DFT results

We ran r2SCAN ΔSCF on r2SCAN+rVV10 geometries on a surface Hf atom (bonded to 3 O and 4 F, and to F of the adsorbate; 2.2 Å below the adsorbate-free surface's top heavy atom) beside intact adsorbed hexafluorobutadiene on fluorinated (-111) surface of monoclinic HfO2 with 18.3 F atoms per nm² (θ = 0.76 nm⁻²) (remark: its lab check passed, but had no case like this; the surface is metastable, as it has a lower form; its calibration, in a metal, may not carry over; less sure, as electrons probably drifted into a level that the hole pulls down; less sure for a transition metal in a compound) and found that its binding energy Eb of the hafnium 4f7/2 level with respect to the vacuum level of the surface without adsorbates (calibrated to one measured line) is 24.80 eV.